Computed values

CaAg2 [Imma] by r2SCAN+D3(BJ)-ATM → N(E) within ~0.2 eV of EF 0.358 states/eV per atom
AgCa2Cd [Fm-3m], in the Ca2AgIn lattice by HSE12s → N(E) within ~0.2 eV of EF 0.809 states/eV per atom, average Fermi velocity 6.367 10⁵ m/s
CaPtPb2O6 [Cmmm], at 2.5 GPa by PBEsol (remark: doubtful) → N(E) within ~0.2 eV of EF 0.272 states/eV per atom
CdHg2STe2 [C222] by PBEsol → N(E) within ~0.2 eV of EF 0.031 states/eV per atom